{"formula": "substitutional nitrogen impurity (N_O) in amorphous In-Ga-Zn-O of composition In:Ga:Zn = 2:1:2", "case": "first coordination shell of the O site before defect formation: Ga 1.94 Å, Zn 1.98 Å, Zn 1.99 Å, In 2.22 Å", "xc": "hybrid DFT (HSE06)", "remark": "a learned potential made the glass; not checked against measurements, and a related check on crystals missed; a single hole may be bound too weakly; one site in one model; includes a lasting rearrangement of the glass", "donor ionization energy (+/0) [eV]": 0.49, "Ec − ε(0/-) [eV]": 0.91, "ε(+/0) − Ev [eV]": 1.91, "acceptor ionization energy (0/-) [eV]": 1.49}
{"formula": "bilayer of a-ZrO2 on top of a-Al2O3", "case": "O atom (bonded to 3 Al at 1.81 to 1.83 Å; 2.4 Å from the defect's centre; 3.9 Å into the amorphous Al2O3 from the interface) at an O vacancy (charge 0; 5.2 Å into the amorphous Al2O3 from the interface) in a stack", "xc": "r2SCAN ΔSCF on HSE06 geometries", "remark": "atoms' shifts narrowly missed their lab check; one small model of the interface", "EB(O 1s, with defect) − EB(O 1s, same atom without defect) [eV]": 0.21}
{"formula": "krypton–indium neutral-atom pair in isolation", "case": "lowest-energy state found, classical scattering from the repulsive branch, Kr incident on In at rest, as a function of laboratory energy", "xc": "scalar-relativistic r2SCAN", "remark": "not checked against measurements", "nuclear stopping power per unit atomic number density at 173 eV [eV Å²]": 430, "nuclear stopping power per unit atomic number density at 519 eV [eV Å²]": 798, "nuclear stopping power per unit atomic number density at 1730 eV [eV Å²]": 1490, "nuclear stopping power per unit atomic number density at 5189 eV [eV Å²]": 2330}
{"formula": "third transition state in the aqueous cleavage of the Si-O bond of SiF3-OSiH3 (a cluster model of SiO2) by OH⁻ with N(CH3)4⁺", "case": "3 further explicit waters, etchant at 1 mol/L, its parts already together, associative path; at this point: 2 H transfers", "xc": "B3LYP-D4/C-PCM", "silicon–oxygen separation along the bond to the leaving group [Å]": 1.880, "magnitude of the imaginary vibrational frequency [cm-1]": 430}
{"formula": "gas-phase reaction SeH(OSiMe3) → Se + SiMe3(OH)", "xc": "r2SCAN-D4//PBE0-D3(BJ)", "remark": "not checked against measurements; the products need a change of spin", "ΔH‡_298K for a single step [kJ/mol]": 161.4}
{"formula": "hydroxylated cubic bixbyite Y2O3(111) (3.1 bridging OH/nm²)", "case": "adsorbed product of the step O-H* + MoO2Cl2 → O-MoO2Cl* + HCl, surface coverage 0.52 nm⁻²", "xc": "r2SCAN on r2SCAN+rVV10 geometries", "remark": "the product may have lower forms", "change in vacuum level on adsorption (after minus before) [eV]": 0.37}
{"formula": "gas-phase conversion of GeCl4 to GeCl3NHNH2 via protonolysis by N2H4 with release of HCl", "xc": "ωB97X-D3(BJ)", "entropy change from separated reactants to the transition state on the singlet potential energy surface at 298 K and 1 bar [J/(mol K)]": -153.5, "ΔZPE‡ (singlet, relative to separated reactants) [kJ/mol]": -0.9}
{"formula": "the reaction Ru(C2H5)Cp(CO)2* → Ru(C2H4)Cp(CO)2* + H* on Ru(0001) precovered with 5.0 O per nm²", "case": "1.59 nm² cell", "xc": "harmonic transition-state theory on RPBE//rev-vdW-DF2", "remark": "may be too fast, as any rise to the separated fragments isn't counted", "log10 of the reactive sticking coefficient at 300 °C, neglecting site blocking by the layer": -19.8}
{"formula": "orthorhombic NbIrSi", "sg": "Pnma, #62", "case": "r²SCAN geometry, b < a < c setting", "xc": "HSE06 + Boltzmann transport with a constant relaxation time", "remark": "the same calculation in r2SCAN missed its lab check on Hall coefficients for a constant mean free path; a component's sign depends on the scattering that is assumed", "ordinary Hall effect (OHE) coefficient in a weak a-axis magnetic field at 295 K (negative for electrons) [×10⁻¹⁰ m³/C]": -5.12, "weak-field ordinary Hall coefficient at 295 K with the magnetic field along the b axis [×10⁻¹⁰ m³/C]": -1.93, "low-field ordinary Hall coefficient RH at 295 K for B ∥ c [×10⁻¹⁰ m³/C]": -17.5, "ordinary ⟨RH⟩ (295 K, B → 0, orientation average) [×10⁻¹⁰ m³/C]": -8.18}
{"formula": "amorphous ZrO2 sandwiched between TiN(001) electrodes, with extra oxygen at an areal density of 5.2 atoms/nm²", "xc": "DFT (r2SCAN)", "remark": "one small model of the interface", "number of electrons gained by the electrode per unit interface area from Bader analysis [per nm²]": -5.47}
{"formula": "amorphous In-Ga-Zn oxide (In:Ga:Zn = 1:3:6)", "case": "Ga atom (bonded to 4 O at 1.78 to 1.88 Å), defect-free, quenched sample 2", "xc": "LAK on r2SCAN geometries", "remark": "such values missed their lab check; a learned potential made the glass", "⁷¹Ga quadrupolar coupling constant C_Q [MHz]": -19.4}
{"formula": "gas-phase reaction Cu(iPr-amd) → Cu + iPr-amd", "case": "iPr-amd: N,N'-diisopropylacetamidinate", "xc": "ωB97M-V//PBE0-D3(BJ)", "remark": "not checked against measurements", "ΔH_298K of reaction [kJ/mol]": 268.5}
{"formula": "N in place of one Si atom in the top plane of the Si-terminated hexagonal MoSi2(10-11) surface", "case": "N relaxes off the site", "xc": "RPBE on rescaled rev-vdW-DF2 geometries", "remark": "the same calculation in rev-vdW-DF2 missed its lab check on pure metals", "substitution energy of N for Si (N referenced to gas-phase NH3 minus 3/2 H2, Si to solid Si) [eV]": 1.32, "segregation energy relative to the equivalent site 4.5 Å below the surface (negative if this site is favored) [eV]": -2.73}
{"formula": "amorphous InGaZnO4 (a-InGaZnO4)", "case": "O atom (bonded to 3 In and 1 Zn at 1.91 to 2.27 Å), quenched sample no. 4, free of defects", "xc": "LAK on r2SCAN geometries", "remark": "such values missed their lab check; a learned potential made the glass", "¹⁷O quadrupole coupling C_Q (eQV_zz/h) [MHz]": 2.20}
{"formula": "gas-phase reaction Al(CH3CH2CH2CH2)(CH3)2 → Al(CH3)2 + CH3CH2CH2CH2", "xc": "a collision-limit estimate on CCSD(T)//PBE0-D3(BJ) with Lindemann falloff", "remark": "not checked against measurements", "upper-limit log10 k (k in s⁻¹) at 300 °C with 100 Pa of N2 as bath gas": -10.0}
{"formula": "a-InGaO (In:Ga = 1:1)", "case": "O atom (bonded to 2 In and 1 Ga; 3.09 Å from the defect) at an O vacancy holding one H (charge -1; as H on metal; the missing O was bonded to 3 In and 1 Ga; nearest metals In at 2.0 Å, Ga at 2.1 Å, In at 2.2 Å, In at 2.4 Å and Ga at 3.2 Å)", "xc": "HSE06 on r2SCAN geometries", "remark": "such values missed their lab check; a learned potential made the glass; it may ionize in a larger cell; metals trap two of the electrons, and in HSE06 such forms are almost never as stable as charge +1", "¹⁷O quadrupole coupling C_Q (eQV_zz/h) [MHz]": 5.82}
{"formula": "hexagonal ScRh6P4", "sg": "P-6, #174", "case": "relaxed using the r2SCAN functional", "xc": "LAK + Boltzmann transport with a constant mean free path", "remark": "not checked against measurements", "[ρ(B) − ρ(0)]/ρ(0) (orbital, B ⊥ J, mean of three axes, Bλ = 100 T nm) [%]": 1.2, "[ρ(B) − ρ(0)]/ρ(0) (orbital, B ⊥ J, mean of three axes, Bλ = 1000 T nm) [%]": 34, "three-axis-averaged longitudinal orbital magnetoresistance at Bλ = 100 T·nm [%]": 0.55, "three-axis-averaged longitudinal orbital magnetoresistance at Bλ = 1000 T·nm [%]": 14}
{"formula": "interstitial Ru atom in amorphous hydrogenated silicon carbonitride, a-SiCN:H, containing 39 at.% H", "case": "charge q = +3, EF − E_VBM = Eg/2, mean of the per-cell minimum-energy sites", "xc": "HSE06 on r2SCAN geometries", "remark": "not checked against measurements; the glass is a bond-switching model; charge or spin leaves the guest in some cells; an electronic state is unsure; the glass settled further in some cells", "incorporation energy relative to an isolated Ru atom [eV]": 1.79}
{"formula": "monoclinic zirconium dioxide", "case": "(v_Zr–v_O) defect complex, lowest formation energy configuration for each q", "xc": "hybrid DFT (HSE06)", "remark": "the supercell may bias an open shell's anisotropy; not checked against measurements", "slope of defect formation energy vs. (001) biaxial tensile strain, charge state -3, Fermi level at VBM [meV/%]": -176, "strain coefficient of the formation energy for uniaxial stress along [100], tension positive, charge state q = -3, EF = VBM [meV/%]": -144}
{"formula": "non-crystalline SiO2", "case": "reaction Si-O + H2S → Si-SH + H-O of one molecule with one Si-O bond, one typical bond, r = 1.62 Å, θ(Si–O–Si) = 142°, nearest neighbors of attacked Si: 4 O, of leaving O: 2 Si", "xc": "rev-vdW-DF2 on r2SCAN+rVV10 geometries", "remark": "barely checked against measurements; a learned potential made the glass; probably about 0.2 eV too low, to judge by coupled cluster on molecules", "E(TS) − E(free molecule) − E(empty glass) [eV]": 1.82, "barrier to reaction from the molecule's energetically most favourable state beside the bond [eV]": 2.07}
{"formula": "SiI2(CH3)2/Mo(110) adsorption system", "xc": "r2SCAN+rVV10//rev-vdW-DF2", "remark": "the same calculation in rev-vdW-DF2 missed its lab check on binding energies; some starts fell apart, so it may be short-lived", "adsorption free energy in the harmonic approximation at 200 °C and 10 Pa [eV]": -0.34, "adsorption free energy in the harmonic approximation at 300 °C and 10 Pa [eV]": -0.09, "adsorption free energy in the harmonic approximation at 400 °C and 10 Pa [eV]": 0.16}
{"formula": "cyclo[CCH(O)CH2CH2CCHCHCH](ads) on Rh(211)", "xc": "optB88-vdW//rev-vdW-DF2", "remark": "the same calculation in rev-vdW-DF2 missed its lab check", "formation energy (gas-phase references: H2O, CH4, H2) [eV]": 6.90}
{"formula": "N2 molecule at an interstitial site in amorphous InGaZnO with an In:Ga:Zn ratio of 1:4:1", "case": "at a void-edge site hosting molecular N2 at q = 0, neither N coordinated to a metal, EF = EC, N2 gas reference", "xc": "HSE06 (relaxed in HSE06)", "remark": "a learned potential made the glass; not checked against measurements; without dispersion; one site in one model", "defect formation energy, q = 0 [eV]": 1.08}
{"formula": "amorphous In-Ga-Zn oxide (In:Ga:Zn = 1:1:4)", "case": "O atom (bonded to 1 In and 3 Zn; 3.00 Å from the defect) at interstitial H (charge -1; as H on metal; nearest metals Zn at 1.7 Å, In at 1.8 Å, Zn at 2.6 Å, Ga at 3.2 Å and Zn at 3.2 Å)", "xc": "DFT (r2SCAN)", "remark": "not checked against measurements; a learned potential made the glass; usually not the lowest form at this charge; without the cell's charged background, about 0.2 eV higher per unit of positive charge; with the core hole its sign may differ", "O 1s BE shift (initial state only) vs. mean O BE of the defect-free film [eV]": -0.23, "initial-state O 1s core-level shift (CLS) from the same atom's binding energy in the pristine structure [eV]": 0.16}